First-principles data

HISS predicts that a vacant O site with H and F introduced, near the interface of amorphous Al2O3 on amorphous InGaZnO4 (0.7 Å from interface 2 on the amorphous InGaZnO4 side) (remark: one site in one model; a lower structure may be missing; an unsure charge correction; not checked against measurements) has a passivation reaction energy (negative if exothermic) exchanging atoms with H2 molecules and F2 molecules, Fermi level at mid-gap of amorphous InGaZnO4 of -6.21 eV and a passivation reaction energy (negative if exothermic) from HF (Fermi level at mid-gap of amorphous InGaZnO4) of -3.17 eV.